Calculated properties

FePd2Pt (Pmmm), [010] axis strained uniaxially by +0.8% | PBEsol | V/N 14.1 Å³/atom
ZnPbO2 (P4mm), [110] axis strained uniaxially by -0.8% | rev-vdW-DF2 | V/N 16.4 Å³/atom
Co4GeSi3 (R3), -1% biaxial strain in the (10-10) plane | PET-MAD-S 1.6 (machine-learned potential) | V/N 10.7 Å³/atom
Nb2MnB2 (P4/mbm), spins antiparallel between neighbouring (100) planes | PBEsol | V/N 11.0 Å³/atom
YLuO3 (P3m1), (0001) in-plane biaxial strain of +2.4% | PBE | V/N 13.5 Å³/atom
WVN2 (Pmm2) | r2SCAN | V/N 9.4 Å³/atom
ordered Al0.5Ga0.5P0.25Sb0.75 (Amm2) | PBEsol | V/N 26.6 Å³/atom
TiZr5N6 (P-6m2) | PET-OMAD-S (machine-learned potential) | V/N 11.3 Å³/atom
ScVGaAs (Pmn21), at 16 GPa | PBEsol | V/N 14.5 Å³/atom
AgAuSe (Fddd) | PET-OMAD-S (machine-learned potential) | V/N 21.9 Å³/atom
ordered Ga0.75In0.25Sb (P3m1) | PBE+D3(BJ) | V/N 30.4 Å³/atom
Mg3SeTe2 (Imm2) | r2SCAN | V/N 31.0 Å³/atom